{"formula": "RuCo₂", "sg": "Fd3̄m, cubic", "xc": "r²SCAN", "theoretical density [g/cm^3]": 10.07, "decomposition energy (negative if stable) [meV/atom]": 119, "cohesive energy of the solid [eV atom⁻¹]": 5.13, "density of states at the Fermi level [per eV per atom]": 0.44}
{"formula": "ZrSi2-type HfSi₂", "xc": "r²SCAN", "heat of formation [eV atom⁻¹]": -0.56}
{"formula": "MnSb₂O₆", "sg": "P3̄1m, trigonal", "xc": "HSE", "phonon mean free path at 50% cumulative lattice thermal conductivity at room temperature (BTE, HSE06) [nm]": 40.9, "four-phonon scattering fraction for heat-carrying phonons at room temperature (BTE, HSE06) [%]": 8.0}
{"formula": "In₂ZnGeN₄", "sg": "I4̄2m, tetragonal", "xc": "r²SCAN", "r2SCAN electronic dielectric constant": 7.02}